First-principles data

Pd3TeS2 (R32) by DFT (r2SCAN) → mass per unit volume 7.785 g cm⁻³, mean NN distance 2.548 angstrom, lattice constant a 6.617 angstrom, lattice parameter c 17.25 angstrom, mean interatomic distance between tellurium and its 6 nearest neighbouring atoms 2.706 angstrom, mean interatomic distance between sulfur and its 6 nearest neighbouring atoms 2.601 angstrom
ordered Cu2Al0.5In0.5S3 (Cm) by DFT (r2SCAN) → mass per unit volume 4.295 g cm⁻³, mean NN distance 2.278 angstrom, lattice constant a 6.521 angstrom, b 11.36 angstrom, lattice parameter c 6.525 angstrom, ∠(a, c) of the conventional cell 109.8 deg
Ag5AuO4 (C2/m) by DFT (r2SCAN) → mass per unit volume 8.029 g cm⁻³, mean NN distance 2.020 angstrom, lattice constant a 9.482 angstrom, b 6.441 angstrom, lattice parameter c 6.137 angstrom, ∠(a, c) of the conventional cell 118.0 deg
La2Y6Ge3Se5 (R-3m) by DFT (PBEsol) → mass per unit volume 5.899 g cm⁻³, mean NN distance 2.889 angstrom, lattice constant a 8.280 angstrom, lattice parameter c 20.25 angstrom, mean interatomic distance between lanthanum and its 6 nearest neighbouring atoms 2.926 angstrom, mean interatomic distance between yttrium and its 6 nearest neighbouring atoms 2.927 angstrom
Cs4BeAs2 (R-3m) by hybrid DFT (HSE06) → mass per unit volume 3.748 g cm⁻³, mean NN distance 2.993 angstrom, lattice constant a 6.223 angstrom, lattice parameter c 27.37 angstrom, ⟨dNN⟩ for As 2.079 angstrom
Ba2VSe4 (P21/m) by DFT (r2SCAN) → mass per unit volume 4.908 g cm⁻³, mean NN distance 2.603 angstrom, lattice constant a 7.095 angstrom, b 6.954 angstrom, lattice parameter c 9.304 angstrom, ∠(a, c) of the conventional cell 109.0 deg
SrIr (Pnma) by DFT (r2SCAN) → mass per unit volume 8.328 g cm⁻³, mean NN distance 2.730 angstrom, lattice constant a 8.657 angstrom, b 4.541 angstrom, lattice parameter c 5.678 angstrom, mean interatomic distance between strontium and its 13 nearest neighbouring atoms 3.580 angstrom
Ga2ScIn3N6 (P1) by hybrid DFT (HSE06) → mass per unit volume 6.124 g cm⁻³, mean NN distance 2.016 angstrom, lattice constant a 5.887 angstrom, b 5.887 angstrom, lattice parameter c 5.891 angstrom, mean interatomic distance between indium and its 4 nearest neighbouring atoms 2.151 angstrom
Cr8BC3 (P422) by DFT (r2SCAN) → mass per unit volume 7.178 g cm⁻³, mean NN distance 2.123 angstrom, lattice constant a 4.955 angstrom, lattice parameter c 4.361 angstrom, mean interatomic distance between boron and its 10 nearest neighbouring atoms 2.165 angstrom, mean interatomic distance between carbon and its 10 nearest neighbouring atoms 2.141 angstrom
CsCd2BO3Cl2 (R32) by DFT (PBEsol) → mass per unit volume 3.411 g cm⁻³, mean NN distance 2.020 angstrom, lattice constant a 5.284 angstrom, lattice parameter c 29.45 angstrom, mean interatomic distance between cadmium and its 3 nearest neighbouring atoms 2.171 angstrom
Ba2SrMnSO5 (I4mm) by DFT (PBEsol) → mass per unit volume 5.043 g cm⁻³, mean NN distance 2.122 angstrom, lattice constant a 5.951 angstrom, lattice parameter c 9.841 angstrom, ⟨dNN⟩ for O 1.807 angstrom, ⟨dNN⟩ for S 2.652 angstrom
Sr4Ag4TeS3Br4 (I4mm) by hybrid DFT (HSE06) → mass per unit volume 5.272 g cm⁻³, mean NN distance 2.875 angstrom, lattice constant a 6.700 angstrom, lattice parameter c 18.60 angstrom, mean interatomic distance between tellurium and its 4 nearest neighbouring atoms 2.924 angstrom, mean interatomic distance between sulfur and its 4 nearest neighbouring atoms 2.701 angstrom
Co3NiB4 (Pm) by DFT (r2SCAN) → mass per unit volume 7.561 g cm⁻³, mean NN distance 1.941 angstrom, lattice constant a 3.868 angstrom, b 2.990 angstrom, lattice parameter c 5.293 angstrom, ∠(a, c) of the conventional cell 90.56 deg
ordered Cs0.5Rb1.5AgP0.5As0.5 (Pm) by hybrid DFT (HSE06) → mass per unit volume 4.350 g cm⁻³, mean NN distance 3.033 angstrom, lattice constant a 6.607 angstrom, b 6.311 angstrom, lattice parameter c 6.764 angstrom, ∠(a, c) of the conventional cell 105.8 deg
ordered CaTlSBr0.25Cl0.75 (R3m) by r²SCAN+rVV10 → mass per unit volume 4.797 g cm⁻³, mean NN distance 2.849 angstrom, lattice constant a 8.124 angstrom, lattice parameter c 23.48 angstrom, mean interatomic distance between chlorine and its 3 nearest neighbouring atoms 2.801 angstrom, mean interatomic distance between bromine and its 3 nearest neighbouring atoms 2.951 angstrom
ordered BeAl0.5Ga0.5SiN3 (P1) by DFT (r2SCAN) → mass per unit volume 3.849 g cm⁻³, mean NN distance 1.767 angstrom, lattice constant a 5.139 angstrom, b 5.141 angstrom, lattice parameter c 5.637 angstrom, mean interatomic distance between aluminum and its 4 nearest neighbouring atoms 1.876 angstrom
La2Pd5PtGa (Cm) by DFT (r2SCAN) → mass per unit volume 10.40 g cm⁻³, mean NN distance 2.628 angstrom, lattice constant a 9.907 angstrom, b 5.735 angstrom, lattice parameter c 6.232 angstrom, ∠(a, c) of the conventional cell 104.2 deg
Rb2NiBi2 (Cmcm) by DFT (r2SCAN) → mass per unit volume 5.958 g cm⁻³, mean NN distance 2.991 angstrom, lattice constant a 7.611 angstrom, b 14.67 angstrom, lattice parameter c 6.467 angstrom, mean interatomic distance between rubidium and its 2 nearest neighbouring atoms 3.558 angstrom
CaPbBi2As2O12 (C2) by DFT (r2SCAN) → mass per unit volume 6.726 g cm⁻³, mean NN distance 1.950 angstrom, lattice constant a 11.63 angstrom, b 9.104 angstrom, lattice parameter c 5.254 angstrom, ∠(a, c) of the conventional cell 116.7 deg
ZnAuAg3 (Cm) by DFT (r2SCAN) → mass per unit volume 11.66 g cm⁻³, mean NN distance 2.814 angstrom, lattice constant a 8.957 angstrom, b 4.065 angstrom, lattice parameter c 6.335 angstrom, ∠(a, c) of the conventional cell 133.6 deg
CuAg2Ni3O6 (C2/m) by DFT (r2SCAN) → mass per unit volume 6.959 g cm⁻³, mean NN distance 1.913 angstrom, lattice constant a 5.042 angstrom, b 8.763 angstrom, lattice parameter c 6.178 angstrom, ∠(a, c) of the conventional cell 105.4 deg
Na2Li2ZrS2O2 (C2/m) by hybrid DFT (HSE06) → mass per unit volume 3.036 g cm⁻³, mean NN distance 2.189 angstrom, lattice constant a 11.93 angstrom, b 3.394 angstrom, lattice parameter c 8.291 angstrom, ∠(a, c) of the conventional cell 126.3 deg
Zr6MnPb2 (P-62m) by DFT (r2SCAN) → mass per unit volume 8.499 g cm⁻³, mean NN distance 2.863 angstrom, lattice constant a 8.071 angstrom, lattice parameter c 3.521 angstrom, mean interatomic distance between lead and its 11 nearest neighbouring atoms 3.173 angstrom
Ti3MnCo4 (Im-3m) by DFT (r2SCAN) → mass per unit volume 7.002 g cm⁻³, mean NN distance 2.557 angstrom, lattice constant a 5.906 angstrom, mean interatomic distance between titanium and its 8 nearest neighbouring atoms 2.557 angstrom, mean interatomic distance between manganese and its 8 nearest neighbouring atoms 2.557 angstrom
Ti4CoNi3 (Amm2) by DFT (r2SCAN) → mass per unit volume 6.651 g cm⁻³, mean NN distance 2.515 angstrom, lattice constant a 4.069 angstrom, b 2.829 angstrom, lattice parameter c 18.50 angstrom, mean interatomic distance between cobalt and its 11 nearest neighbouring atoms 2.630 angstrom
MnReIr8 (P4/m) by DFT (r2SCAN) → mass per unit volume 20.83 g cm⁻³, mean NN distance 2.685 angstrom, lattice constant a 6.070 angstrom, lattice parameter c 3.849 angstrom, mean interatomic distance between manganese and its 12 nearest neighbouring atoms 2.734 angstrom, mean interatomic distance between rhenium and its 12 nearest neighbouring atoms 2.694 angstrom
Ba2Au6Tl3In3 (Pm) by DFT (r2SCAN) → mass per unit volume 11.27 g cm⁻³, mean NN distance 2.908 angstrom, lattice constant a 8.072 angstrom, b 4.707 angstrom, lattice parameter c 9.357 angstrom, ∠(a, c) of the conventional cell 90.31 deg
FeInGaSe4 (I-4) by DFT (PBEsol) → mass per unit volume 5.293 g cm⁻³, mean NN distance 2.431 angstrom, mean interatomic distance between indium and its 4 nearest neighbouring atoms 2.612 angstrom, mean interatomic distance between gallium and its 4 nearest neighbouring atoms 2.434 angstrom
Ca3Mg2NbO6 (C2) by DFT (r2SCAN) → mass per unit volume 4.167 g cm⁻³, mean NN distance 2.146 angstrom, lattice constant a 5.558 angstrom, b 9.889 angstrom, lattice parameter c 5.466 angstrom, ∠(a, c) of the conventional cell 108.4 deg
ordered LaGa0.5Al0.5Si2 (Amm2) by DFT (r2SCAN) → mass per unit volume 4.946 g cm⁻³, mean NN distance 2.718 angstrom, mean interatomic distance between aluminum and its 6 nearest neighbouring atoms 2.648 angstrom, mean interatomic distance between silicon and its 6 nearest neighbouring atoms 2.656 angstrom
In3La2YGa3 (Amm2) by DFT (r2SCAN) → mass per unit volume 6.824 g cm⁻³, mean NN distance 2.903 angstrom, lattice constant a 4.511 angstrom, b 13.02 angstrom, lattice parameter c 7.624 angstrom, mean interatomic distance between yttrium and its 11 nearest neighbouring atoms 3.312 angstrom
spinel ZnCr2Se4 by DFT (PBEsol) → mass per unit volume 5.709 g cm⁻³, mean NN distance 2.456 angstrom, lattice constant a 10.41 angstrom, mean interatomic distance between zinc and its 4 nearest neighbouring atoms 2.437 angstrom; vs expt.: density = 5.49 g/cm³ (spinel, pycnometric), a = 10.471 Å (spinel, 4.4 K, neutron powder diffraction)